DFT results

OFR2 predicts that a gallium-for-aluminum substitution (Ga_Al) (site 1 of 2) in Al2InBP4 (space group R3m, rhombohedral) (1/8 substitution) has a substitution energy of 0.43 eV.